PET-OMAD-S (machine-learned potential) predicts that Ti on the Ta site in trigonal TaWMoP3 (P3m1) (1 in every 4 substituted) has an energy of substitution of -0.69 eV. SevenNet-l3i5 (machine-learned potential) predicts that an Ag substitutional in face-centered cubic palladium (1 in every 27 substituted) has an energy of substitution of -0.16 eV. DFT-r2SCAN predicts that Cl substituting for O (next to 1 Si and 2 Ti) in TiSiO4 (Cmmm) (1 in 16) (remark: doubtful: it includes the strain energy of another functional's geometry) has an energy of substitution of 4.62 eV. SevenNet-0 (machine-learned potential) gives B on the C site in rhombohedral CaCdC2O6 (R-3) (1 in every 8 substituted) an energy of substitution of -1.22 eV.